Simulation summary

Compound & Space group & Functional & Electron density of states mass [m_e] & Effective density of conduction states at 300 K [per cm³] & Distance to the next conduction band [eV] & Hole mass [m_e] & Hole density of states mass [m_e] & Effective density of valence states at 300 K [per cm³] \\
\hline
Ba2 O21 Se2 Ta6 & C2/m & r²SCAN & 2.7 & 1.1e+20 & 0.00 & 3.4 & 4.2 & 2.2e+20 \\
Cs5 Ga3 Se7 & C2/m & r²SCAN+rVV10 & 1.6 & 4.9e+19 & 0.00 & 4.9 & 4.2 & 2.1e+20 \\